r²SCAN+rVV10 run on Fd-3m ZrW2(100) on Cmcm InI(010) finished: d_min (film–substrate) = 2.82 angstrom, interface dipole Δ = 0.48 eV
r²SCAN+rVV10 with HSE06 band edges run on Pd₃P₂S₈(0001) on a BAs(111)B substrate finished: VBO (Pd₃P₂S₈ relative to BAs) = -1.94 eV, CBO (Pd₃P₂S₈ relative to BAs) = -1.17 eV
r²SCAN+rVV10 run on Os(0001) coating on Si-terminated CoSi(111) finished: work of separation W_sep = 4.20 J m-2, effective work of adhesion min(W_sep, 2γ_metal) = 4.20 J m-2, contact angle θ = 81 degrees, metal–substrate distance = 1.73 angstrom
r²SCAN+rVV10 run on Re(0001) coating on MoO₂(100) finished: work of separation W_sep = 2.11 J m-2, effective work of adhesion min(W_sep, 2γ_metal) = 2.11 J m-2, contact angle θ = 110 degrees, metal–substrate distance = 1.66 angstrom
r²SCAN+rVV10 with HSE06 band edges run on I-42d CdSnAs2(110) on I-42d CuInTe2(110) (remark: not checked against measurements) finished: VBO (CdSnAs₂ relative to CuInTe₂) = -0.08 eV, CBO (CdSnAs₂ relative to CuInTe₂) = -0.72 eV
r²SCAN+rVV10 with HSE06 band edges run on SrCaSi(100) on an InAs(110) substrate finished: VBO (SrCaSi relative to InAs) = 0.26 eV, CBO (SrCaSi relative to InAs) = 0.81 eV
DFT (r2SCAN) run on O interstitial at the interface between C49-TiSi₂(010) and Si₀.₅Ge₀.₅(001), sheet concentration of 1.62×10¹⁴ atoms/cm² (remark: another sort of site lies lower; an idealized interface; this method failed its lab check) finished: interstitial energy in the Si₀.₅Ge₀.₅ interior with respect to the main interface site = 0.45 eV, energy difference, interfacial interstitial minus principal interface site = 0.00 eV, E_bulk − E_interface for a substitutional dopant on the Si site of C49-TiSi₂, with E_interface taken at the main interface site = 2.36 eV, relative energy of the interstitial in the interior of C49-TiSi₂, with the main interface site as zero = 2.76 eV
r²SCAN+rVV10 run on Fd-3m ZrMo2(111) on P-31c Ti6O(0001) finished: work of separation W_sep = 5.87 J m-2, d_min (film–substrate) = 2.79 angstrom, ΔΦ (ZrMo₂ relative to Ti₆O) = 0.29 eV